DFT results

PBE+D3(BJ) gives CuSnO2 (P4mm) a density of states within about 0.2 eV of the Fermi level of 0.387 states/eV per atom and a mean Fermi velocity of 3.529 10⁵ m/s.